First-principles data

Calculations on Na2AlGaSe4 (space group I-42m) with PBEsol yield an average electronic part of the relative permittivity of 6.398, a long-wavelength refractive index n$_∞$ averaged over polarisation directions of 2.529 and a birefringence (n$_e$ − n$_o$) of 0.299.